Ag on Si's site in GeSi3 (P-4m2) (an ordered alloy, on the 2g site with 2 Si + 2 Ge neighbours at a mean 2.38 Å) was studied in DD-RSH-CAM, where its shortest Ag–Si bond length, q = +1 equals 2.48 Å, its distance of the Ag atom from the lattice site, charge +1 equals 0.08 Å, its shortest Ag–Si bond length, q = 0 equals 2.41 Å, its distance of the Ag atom from the lattice site, charge 0 equals 0.16 Å, its shortest Ag–Si bond length, q = -1 equals 2.41 Å and its distance of the Ag atom from the lattice site, charge -1 equals 0.11 Å.
The Ag_i defect in beta-moly disilicide (P6_222) was studied in r2SCAN, where its shortest Ag–Si bond length, q = +1 equals 2.20 Å.